First-principles data

compound	symmetry	theory	BEEF-vdW ensemble uncertainty in the F adsorption energy [eV]
Zr12Au4C9Bi6 (0001)	No. 162	the study of adsorption in BEEF-vdW (on RPBE's structures)	0.36